Calculated properties

GaAs, Te_As-v_As pair, charge +2, atom: As with 4 Ga at 2.40 to 2.49 Å, 4.0 Å from the defect; r²SCAN; ground-state Bader charge of As: -0.65 e; change in As Bader charge relative to the perfect crystal: 0.02 e
fluorinated α-Al2O3(0001) (5.1 nm⁻² terminal F, 5.1 nm⁻² bridging F), etch step *AlF2 + HCl(g) → *AlF2-Cl + H (on 1 O) (HCl splitting its H-Cl bond), in-plane cell area of 1.37 nm²; transition-state theory on RPBE//r2SCAN+rVV10 (remark: not checked against measurements); log10 of the reaction rate per free site in s⁻¹ from the gas phase at 1 Torr and 25 °C: -12.5; log10 of the reaction rate per free site in s⁻¹ from the gas phase at 1 Torr and 250 °C: -6.1; log10 of the reaction rate per free site in s⁻¹ from the gas phase at 1 Torr and 600 °C: -2.6